Calculated properties

| formula | space group | system | theory | result |
|---|---|---|---|---|
| HgMnF2 | R-3m | - | r2SCAN+U+rVV10 | formation energy from the elements -2.05 eV/atom |
| Y<sub>2</sub>Co<sub>5</sub>Ni<sub>5</sub> | Pmmm, #47 | - | r2SCAN | μ<sub>0M</sub> 0.72 T; P(E<sub>F</sub>) -63 % |
| La<sub>2</sub>Ni<sub>3</sub>RhGe<sub>4</sub> | P-4m2, #115 | - | r2SCAN | electronic density of states at the Fermi level N(E<sub>F</sub>) 0.53 per eV per atom |
| Ac<sub>2</sub>ONI | I-4m2, #119 | - | r2SCAN+rVV10 | mean net atomic charge of Ac from Bader analysis 2.04 e; mean net atomic charge of O from Bader analysis -1.44 e; mean net atomic charge of N from Bader analysis -1.84 e; mean net atomic charge of I from Bader analysis -0.81 e |
| Tl3Nd2ErSe6 | C2/m | - | r2SCAN+rVV10 | electron effective mass 0.83 m_e |
| ordered CaMg<sub>0.25</sub>Zn<sub>0.75</sub> | R-3m, #166 | - | r2SCAN | unscreened Drude plasma energy 5.38 eV; lowest principal unscreened plasma frequency 5.31 eV; energy of the lowest plasmon mode 11.14 eV; −ε<sub>1</sub>/ε<sub>2</sub> at 633 nm 0.31; solar absorptance of an opaque sample 31 %; T<sub>lum</sub> (film thickness 10 nm) 36 % |
| Te<sub>2</sub>Se | R3m, #160 | - | GW (G0W0@r2SCAN) | calculated E<sub>g</sub> (direct) 0.90 eV; quasiparticle weight at the valence band maximum 0.74; quasiparticle weight at the conduction band minimum 0.77; bandgap calculated with spin–orbit coupling (SOC) 0.44 eV; calculated direct band gap with SOC 0.55 eV |
| Ti<sub>8</sub>Sn<sub>2</sub>C<sub>3</sub>N<sub>3</sub> | P-3m1, #164 | recoil-free γ-ray resonance absorption by tin-119 | r2SCAN | Sn isomer shift relative to CaSnO<sub>3</sub> or SnO<sub>2</sub> 2.00 mm/s; quadrupole splitting (QS) at the Sn site 2.29 mm/s; electric field gradient V<sub>zz</sub> at Sn -27.7 ×10²¹ V/m²; electric field gradient asymmetry η at the tin nucleus 0.00 |